DFT results

Task: estimate the rev-vdW-DF2//r2SCAN+rVV10 result for BCl3 adsorbate on the (110) face of fluorinated rutile GeO2, 5.6 terminal F/nm² and 5.6 bridging F/nm² (molecular adsorption, coverage 0.93 nm⁻²) (remark: not checked against measurements; depends on the slab's thickness; at best metastable, as a reacted form is lower in r2SCAN+rVV10).
Answer: adsorption energy, defined as E(adsorbate/surface) − E(surface) − E(free adsorbate) -0.29 eV

Q: What does RPBE-D3//r2SCAN+rVV10 give for Ta(NtBu)(NEt2)3 adsorbed on chlorinated monoclinic HfO2(-111), with 2.3 terminal Cl and 6.9 bridging Cl per nm² (molecular adsorption, coverage 0.57 nm⁻²) (remark: not checked against measurements)?
A: The adsorption energy, defined as E(adsorbate/surface) − E(surface) − E(free adsorbate) is -0.97 eV.